Computed values

WC gives BaCaMgMoO6 in No. 216 a V/N of 12 Å³ per atom.